First-principles data

DD-PBE0 predicts that F on O's site in amorphous InGaZnO4 of low density (5.53 g/cm³) (at an O site originally bonded to Zn at 1.96 Å, In at 2.05 Å, In at 2.07 Å) (remark: a learned potential made the glass; not checked against measurements; one site in one model; the ion has left its site, so it's more like an interstitial near a neutral vacancy) has a (1+/1−) CTL below the CBM of 0.29 eV.